Computed values

Q: What does transition-state theory on rev-vdW-DF2//r²SCAN+rVV10 give for the reaction MoCl5 → MoCl4* + Cl* at a full inhibitor layer of butanethiol (bound by BuSH → C4H9S* + H*; 0.7 per nm²) on dehydrated amorphous SiO2 with 1.4 free OH groups per nm² and strained, exposed Si atoms (1.45 nm² cell, gas at 10 Pa) (remark: not checked against measurements; one patch of a glass that a learned potential made; the product can fall back, so it assumes a further step that takes 1 s; the slab has a lower form; with estimated vibrations)?
A: The log10 of the net rate per site in s⁻¹, ignoring competing reactions (250 °C) is -4.6, the log10 of the net rate per site in s⁻¹, ignoring competing reactions (400 °C) is -6.5 and the log10 of the net rate per site in s⁻¹, ignoring competing reactions (550 °C) is -7.8.